We ran HSE06, on the structure from r2SCAN on FeVSbO₆ in P4₂nm, No. 102 and found that its electronic permittivity is 5.45. When the (010) surface of MnFe2Sn3 in Cmmm is calculated with r2SCAN, the surface energy is 1.03 J/m².